{"compound": "cubic Si", "space_group": "Fd-3m", "system": "Cr interstitial at an extrinsic (111) SF, defect charge of +1", "method": "r2SCAN", "magnetic moment of Cr (on the lowest site in or beside the fault) [μB]": 3.52, "magnetic moment of Cr (far from the fault) [μB]": 3.51}
{"compound": "cubic RuAl", "space_group": "Pm-3m", "system": "substitutional Cr on the Al sublattice at an anti-phase boundary on (112), 1/2[11-1] shift, after a sideways translation away from the ideal geometry", "method": "r2SCAN", "remark": "this method probably overstates the magnetism", "magnetic moment of Cr (on the site nearest the fault plane) [μB]": 2.09, "magnetic moment of Cr (far from the fault) [μB]": 2.01}